Simulation summary

When the H-O pair (H_i–O_i) in diamond cubic elemental silicon (No. 227) (charge 0, spin 1/2, about Cs symmetry, nucleus: Si with 1 H at 1.56 Å, 1 O at 1.62 Å and 2 Si at 2.30 Å, 3.02 Å from the atom with the most spin) is calculated with hybrid DFT (HSE06) (remark: this charge is never the stable one; probably depends on the cell's size), the net unpaired spin inside the atomic Voronoi polyhedron is 0.080 electrons, the spin-up minus spin-down s occupation in the atom's PAW sphere is 0.010 electrons, the N_p↑ − N_p↓ in the atom's PAW sphere is 0.036 electrons and the integrated d spin density inside the atomic PAW sphere is 0.001 electrons.